monoclinic HfO2 (P21/c), interstitial Cu, charge +1
functional: r²SCAN
remark: such values missed their lab check
initial-state O 1s binding-energy shift from the perfect crystal (one atom 3.1 Å from the defect's centre): 0.29 eV
initial-state O 1s binding-energy shift from the perfect crystal (one atom 3.3 Å from the defect's centre): 0.20 eV